Relaxed structures from a DFT study of these cases:
- I in place of one Ni atom in the top plane of the ferromagnetic Ni(100) surface
- I in place of one Ni atom 1.7 Å below the ferromagnetic Ni(100) surface
- I in place of one Ni atom 3.4 Å below the ferromagnetic Ni(100) surface
- I in place of one Ni atom 5.2 Å below the ferromagnetic Ni(100) surface

They can include metastable forms, forms that only their symmetry keeps from distorting, and reference structures, such as a clean host or a free molecule. Many lattices were held, and may come from another functional. Learned potentials proposed many of the starting structures, and made any amorphous part.

A slab (1 I and 62 Ni atoms, net moment 38.3 μB), relaxed in rev-vdW-DF2 with the first 18 atoms held:
63
Lattice="7.4071 0 0 0 7.4071 0 0 0 24" pbc="T T F"
Ni 0 0 5.5
Ni 2.469 0 5.5
Ni 4.938 0 5.5
Ni 0 2.469 5.5
Ni 2.469 2.469 5.5
Ni 4.938 2.469 5.5
Ni 0 4.938 5.5
Ni 2.469 4.938 5.5
Ni 4.938 4.938 5.5
Ni 1.234 1.234 7.246
Ni 3.704 1.234 7.246
Ni 6.173 1.234 7.246
Ni 1.234 3.704 7.246
Ni 3.704 3.704 7.246
Ni 6.173 3.704 7.246
Ni 1.234 6.173 7.246
Ni 3.704 6.173 7.246
Ni 6.173 6.173 7.246
Ni 0 0 8.999
Ni 2.468 -0.001 8.999
Ni 4.939 0 8.999
Ni 0.001 2.471 9.001
Ni 2.468 2.47 9
Ni 4.939 2.469 8.999
Ni 0 4.938 9
Ni 2.467 4.937 9.001
Ni 4.938 4.938 8.999
Ni 1.235 1.234 10.747
Ni 3.704 1.234 10.745
Ni 6.173 1.234 10.747
Ni 3.705 3.704 10.747
Ni 6.169 3.702 10.749
Ni 1.236 6.176 10.749
Ni 3.704 6.173 10.747
Ni 6.17 6.175 10.749
Ni 1.235 3.703 10.759
Ni 2.474 0.002 12.499
Ni 4.937 0.002 12.503
Ni 2.474 2.464 12.497
Ni 4.936 2.465 12.499
Ni 7.403 2.468 12.498
Ni 2.471 4.943 12.497
Ni 4.94 4.939 12.499
Ni 7.403 4.943 12.488
Ni 0 7.406 12.5
Ni 1.24 1.234 14.245
Ni 1.242 3.697 14.233
Ni 3.705 3.699 14.244
Ni 6.164 3.695 14.247
Ni 1.244 6.182 14.247
Ni 3.717 1.223 14.262
Ni 6.151 1.215 14.259
Ni 3.724 6.195 14.259
Ni 6.155 6.191 14.26
Ni 7.403 2.467 15.912
Ni 0.002 4.936 15.912
Ni 2.472 4.943 15.912
Ni 4.942 4.944 15.91
Ni 7.402 7.404 15.911
Ni 2.431 2.509 15.972
Ni 4.977 2.489 15.977
Ni 2.45 7.369 15.977
I 3.705 1.236 17.782

A slab (1 I and 62 Ni atoms, net moment 38.3 μB), relaxed in rev-vdW-DF2 with the first 18 atoms held:
63
Lattice="7.4071 0 0 0 7.4071 0 0 0 24" pbc="T T F"
Ni 0 0 5.5
Ni 2.469 0 5.5
Ni 4.938 0 5.5
Ni 0 2.469 5.5
Ni 2.469 2.469 5.5
Ni 4.938 2.469 5.5
Ni 0 4.938 5.5
Ni 2.469 4.938 5.5
Ni 4.938 4.938 5.5
Ni 1.234 1.234 7.246
Ni 3.704 1.234 7.246
Ni 6.173 1.234 7.246
Ni 1.234 3.704 7.246
Ni 3.704 3.704 7.246
Ni 6.173 3.704 7.246
Ni 1.234 6.173 7.246
Ni 3.704 6.173 7.246
Ni 6.173 6.173 7.246
Ni 0 0 9
Ni 2.469 0 9
Ni 4.938 0 8.999
Ni 0.001 2.47 9
Ni 2.468 2.47 9
Ni 4.938 2.469 9
Ni 0.001 4.937 9
Ni 2.468 4.937 9
Ni 4.938 4.938 9
Ni 1.235 1.234 10.748
Ni 3.703 1.235 10.748
Ni 6.174 1.235 10.748
Ni 3.705 3.704 10.747
Ni 6.172 3.704 10.747
Ni 1.235 6.173 10.748
Ni 3.703 6.172 10.748
Ni 6.174 6.172 10.748
Ni 1.235 3.704 10.763
Ni 0.004 0 12.496
Ni 2.467 0 12.496
Ni 4.939 0 12.497
Ni 0.001 2.469 12.503
Ni 2.469 2.47 12.502
Ni 4.939 2.472 12.496
Ni 0.001 4.938 12.503
Ni 2.469 4.938 12.502
Ni 4.939 4.935 12.496
Ni 3.71 1.229 14.231
Ni 6.168 1.229 14.231
Ni 1.235 3.704 14.246
Ni 3.71 6.178 14.231
Ni 6.168 6.178 14.231
Ni 1.236 1.213 14.271
Ni 3.726 3.704 14.271
Ni 6.152 3.704 14.271
Ni 1.236 6.194 14.271
Ni 0.007 2.476 15.923
Ni 2.463 2.476 15.923
Ni 0.007 4.932 15.923
Ni 2.463 4.932 15.923
Ni 2.538 0 15.975
Ni 7.342 0 15.976
Ni 4.939 2.402 15.975
Ni 4.939 5.005 15.976
I 4.951 7.404 17.249

A slab (1 I and 62 Ni atoms, net moment 35.8 μB), relaxed in rev-vdW-DF2 with the first 18 atoms held:
63
Lattice="7.4071 0 0 0 7.4071 0 0 0 24" pbc="T T F"
Ni 0 0 5.5
Ni 2.469 0 5.5
Ni 4.938 0 5.5
Ni 0 2.469 5.5
Ni 2.469 2.469 5.5
Ni 4.938 2.469 5.5
Ni 0 4.938 5.5
Ni 2.469 4.938 5.5
Ni 4.938 4.938 5.5
Ni 1.234 1.234 7.246
Ni 3.704 1.234 7.246
Ni 6.173 1.234 7.246
Ni 1.234 3.704 7.246
Ni 3.704 3.704 7.246
Ni 6.173 3.704 7.246
Ni 1.234 6.173 7.246
Ni 3.704 6.173 7.246
Ni 6.173 6.173 7.246
Ni 0 0 9.002
Ni 4.938 0 9.002
Ni 2.469 2.469 8.996
Ni 4.94 2.469 8.998
Ni 7.405 2.469 8.998
Ni 0 4.938 9.002
Ni 2.469 4.94 8.998
Ni 4.938 4.938 9.002
Ni 2.469 7.405 8.998
Ni 1.241 1.241 10.744
Ni 3.697 1.241 10.744
Ni 6.172 1.238 10.749
Ni 1.241 3.697 10.744
Ni 3.697 3.697 10.744
Ni 6.172 3.699 10.748
Ni 1.238 6.172 10.749
Ni 3.699 6.172 10.748
Ni 6.172 6.172 10.754
Ni 0.027 0.027 12.475
Ni 2.469 0.002 12.503
Ni 4.91 0.027 12.476
Ni 0.002 2.469 12.503
Ni 2.469 2.469 12.515
Ni 4.935 2.469 12.503
Ni 0.027 4.91 12.475
Ni 2.469 4.935 12.503
Ni 4.91 4.91 12.475
Ni 1.238 1.238 14.286
Ni 3.699 1.238 14.287
Ni 6.172 1.288 14.298
Ni 6.172 3.649 14.297
Ni 1.238 3.699 14.287
Ni 3.699 3.699 14.287
Ni 1.288 6.172 14.298
Ni 3.649 6.172 14.297
I 6.171 6.171 14.492
Ni 2.468 0.008 16.019
Ni 0.008 2.468 16.019
Ni 2.468 2.468 16.001
Ni 4.929 2.468 16.019
Ni 2.468 4.929 16.019
Ni 0.103 0.103 16.144
Ni 4.834 0.103 16.144
Ni 0.103 4.834 16.144
Ni 4.833 4.833 16.145

A slab (1 I and 62 Ni atoms, net moment 36.4 μB), relaxed in rev-vdW-DF2 with the first 18 atoms held:
63
Lattice="7.4071 0 0 0 7.4071 0 0 0 24" pbc="T T F"
Ni 0 0 5.5
Ni 2.469 0 5.5
Ni 4.938 0 5.5
Ni 0 2.469 5.5
Ni 2.469 2.469 5.5
Ni 4.938 2.469 5.5
Ni 0 4.938 5.5
Ni 2.469 4.938 5.5
Ni 4.938 4.938 5.5
Ni 1.234 1.234 7.246
Ni 3.704 1.234 7.246
Ni 6.173 1.234 7.246
Ni 1.234 3.704 7.246
Ni 3.704 3.704 7.246
Ni 6.173 3.704 7.246
Ni 1.234 6.173 7.246
Ni 3.704 6.173 7.246
Ni 6.173 6.173 7.246
Ni 2.47 2.469 8.999
Ni 4.939 2.469 8.997
Ni 7.404 2.469 9.001
Ni 2.47 4.94 8.998
Ni 4.938 4.938 8.999
Ni 7.406 4.939 9.004
Ni 2.47 7.404 8.998
Ni 4.938 7.406 8.999
Ni 7.406 7.406 9.004
Ni 1.242 1.238 10.743
Ni 3.701 1.237 10.745
Ni 6.165 1.235 10.75
Ni 1.242 3.699 10.743
Ni 3.701 3.7 10.745
Ni 6.165 3.702 10.75
Ni 1.242 6.172 10.75
Ni 3.706 6.172 10.753
Ni 6.167 6.172 10.757
Ni 0.015 0.019 12.466
Ni 2.48 0.002 12.501
Ni 4.912 0.014 12.495
Ni 2.483 2.468 12.502
Ni 4.928 2.468 12.506
Ni 7.403 2.468 12.482
Ni 0.015 4.918 12.466
Ni 2.48 4.936 12.501
Ni 4.913 4.923 12.495
Ni 1.235 1.246 14.224
Ni 1.235 3.69 14.224
Ni 1.271 6.172 14.234
Ni 3.691 1.246 14.315
Ni 6.172 1.275 14.265
Ni 3.69 3.69 14.315
Ni 6.172 3.658 14.265
Ni 3.636 6.172 14.347
I 6.185 6.169 14.666
Ni 2.304 0.027 16.034
Ni 2.362 2.468 16.007
Ni 5.085 2.467 16.043
Ni 2.305 4.91 16.034
Ni 4.753 0.136 16.182
Ni 4.753 4.798 16.183
Ni 0.068 1.262 16.287
Ni 0.068 3.675 16.287
Ni 0.328 6.171 16.565

A slab (1 I and 62 Ni atoms, net moment 38.2 μB), relaxed in rev-vdW-DF2 with the first 18 atoms held:
63
Lattice="7.4071 0 0 0 7.4071 0 0 0 24" pbc="T T F"
Ni 0 0 5.5
Ni 2.469 0 5.5
Ni 4.938 0 5.5
Ni 0 2.469 5.5
Ni 2.469 2.469 5.5
Ni 4.938 2.469 5.5
Ni 0 4.938 5.5
Ni 2.469 4.938 5.5
Ni 4.938 4.938 5.5
Ni 1.234 1.234 7.246
Ni 3.704 1.234 7.246
Ni 6.173 1.234 7.246
Ni 1.234 3.704 7.246
Ni 3.704 3.704 7.246
Ni 6.173 3.704 7.246
Ni 1.234 6.173 7.246
Ni 3.704 6.173 7.246
Ni 6.173 6.173 7.246
Ni 0 0 8.998
Ni 2.469 -0.001 8.998
Ni 4.938 0 8.998
Ni -0.001 2.469 8.998
Ni 2.469 2.469 9.01
Ni 4.938 2.469 8.998
Ni 0 4.938 8.998
Ni 2.469 4.938 8.998
Ni 4.938 4.938 8.998
Ni 1.229 1.229 10.748
Ni 3.708 1.23 10.748
Ni 6.172 1.232 10.747
Ni 1.23 3.708 10.748
Ni 3.708 3.708 10.748
Ni 6.172 3.705 10.747
Ni 1.232 6.172 10.747
Ni 3.705 6.172 10.747
Ni 6.172 6.172 10.748
Ni 2.468 2.468 12.478
Ni 4.94 2.469 12.488
Ni 7.404 2.468 12.488
Ni 2.469 4.94 12.488
Ni 4.957 4.956 12.505
Ni 7.388 4.956 12.505
Ni 2.468 7.404 12.488
Ni 4.956 7.388 12.505
Ni 7.388 7.388 12.505
Ni 1.222 1.222 14.223
Ni 3.714 1.222 14.224
Ni 6.171 1.201 14.221
Ni 1.222 3.714 14.224
Ni 3.715 3.715 14.223
Ni 6.172 3.734 14.222
Ni 1.202 6.171 14.221
Ni 3.734 6.172 14.222
Ni 0.017 0.017 15.918
Ni 4.918 0.018 15.919
Ni 2.468 2.468 15.89
Ni 4.945 2.468 15.894
Ni 7.399 2.467 15.894
Ni 0.018 4.917 15.919
Ni 2.468 4.945 15.894
Ni 4.918 4.918 15.919
Ni 2.467 7.399 15.894
I 6.172 6.17 17.779

A slab (1 I and 62 Ni atoms, net moment 36.3 μB), relaxed in rev-vdW-DF2 with the first 18 atoms held:
63
Lattice="7.4071 0 0 0 7.4071 0 0 0 24" pbc="T T F"
Ni 0 0 5.5
Ni 2.469 0 5.5
Ni 4.938 0 5.5
Ni 0 2.469 5.5
Ni 2.469 2.469 5.5
Ni 4.938 2.469 5.5
Ni 0 4.938 5.5
Ni 2.469 4.938 5.5
Ni 4.938 4.938 5.5
Ni 1.234 1.234 7.246
Ni 3.704 1.234 7.246
Ni 6.173 1.234 7.246
Ni 1.234 3.704 7.246
Ni 3.704 3.704 7.246
Ni 6.173 3.704 7.246
Ni 1.234 6.173 7.246
Ni 3.704 6.173 7.246
Ni 6.173 6.173 7.246
Ni 0 0 9
Ni 2.478 0 8.999
Ni 4.929 0 8.999
Ni 0 2.478 8.999
Ni 2.479 2.479 8.996
Ni 4.928 2.479 8.996
Ni 0 4.928 8.999
Ni 2.479 4.928 8.996
Ni 4.928 4.928 8.996
Ni 1.276 1.275 10.715
Ni 6.131 1.276 10.715
Ni 1.276 6.131 10.715
Ni 6.131 6.131 10.715
Ni 3.704 1.24 10.771
Ni 1.24 3.703 10.771
Ni 3.704 3.703 10.783
Ni 6.167 3.703 10.771
Ni 3.704 6.167 10.771
Ni 2.526 0 12.57
Ni 4.881 0 12.57
Ni 0 2.526 12.57
Ni 2.477 2.477 12.569
Ni 4.93 2.477 12.569
Ni 0 4.88 12.57
Ni 2.477 4.93 12.57
Ni 4.93 4.93 12.57
I 0 7.406 12.555
Ni 3.703 1.239 14.375
Ni 1.271 1.271 14.438
Ni 6.135 1.271 14.438
Ni 1.239 3.703 14.375
Ni 3.703 3.703 14.357
Ni 6.168 3.703 14.375
Ni 1.271 6.135 14.438
Ni 6.135 6.135 14.439
Ni 3.703 6.168 14.375
Ni 0 0 16.084
Ni 2.488 0 16.091
Ni 4.919 0 16.091
Ni 0 2.487 16.091
Ni 2.486 2.486 16.093
Ni 4.921 2.486 16.093
Ni 0 4.919 16.091
Ni 2.486 4.92 16.093
Ni 4.921 4.92 16.093

A slab (1 I and 62 Ni atoms, net moment 36 μB), relaxed in rev-vdW-DF2 with the first 18 atoms held:
63
Lattice="7.4071 0 0 0 7.4071 0 0 0 24" pbc="T T F"
Ni 0 0 5.5
Ni 2.469 0 5.5
Ni 4.938 0 5.5
Ni 0 2.469 5.5
Ni 2.469 2.469 5.5
Ni 4.938 2.469 5.5
Ni 0 4.938 5.5
Ni 2.469 4.938 5.5
Ni 4.938 4.938 5.5
Ni 1.234 1.234 7.246
Ni 3.704 1.234 7.246
Ni 6.173 1.234 7.246
Ni 1.234 3.704 7.246
Ni 3.704 3.704 7.246
Ni 6.173 3.704 7.246
Ni 1.234 6.173 7.246
Ni 3.704 6.173 7.246
Ni 6.173 6.173 7.246
Ni 2.509 0.04 8.975
Ni 4.938 0.004 9.021
Ni 7.367 0.04 8.975
Ni 2.473 2.469 9.021
Ni 4.938 2.469 9.029
Ni 7.403 2.469 9.021
Ni 2.509 4.898 8.975
Ni 4.938 4.934 9.021
Ni 7.367 4.898 8.975
Ni 3.713 1.244 10.819
Ni 6.163 1.244 10.819
Ni 1.235 1.294 10.822
Ni 1.234 3.644 10.822
Ni 3.713 3.694 10.819
Ni 6.163 3.694 10.819
I 1.235 6.172 10.827
Ni 3.763 6.173 10.822
Ni 6.113 6.172 10.822
Ni 4.938 0.007 12.619
Ni 2.476 2.469 12.619
Ni 4.938 2.469 12.604
Ni 7.4 2.469 12.619
Ni 4.938 4.931 12.619
Ni 2.513 0.044 12.669
Ni 7.363 0.044 12.669
Ni 2.513 4.894 12.669
Ni 7.363 4.894 12.669
Ni 1.234 1.245 14.395
Ni 3.714 1.246 14.406
Ni 6.161 1.246 14.405
Ni 1.234 3.693 14.396
Ni 3.714 3.693 14.406
Ni 6.161 3.693 14.406
Ni 1.234 6.173 14.389
Ni 3.714 6.173 14.396
Ni 6.162 6.173 14.395
Ni 0 0 16.077
Ni 2.468 0 16.077
Ni 0.002 2.469 16.093
Ni 2.466 2.469 16.093
Ni 4.938 2.469 16.105
Ni 0 4.939 16.077
Ni 2.468 4.939 16.078
Ni 4.938 4.941 16.093
Ni 4.938 7.405 16.093
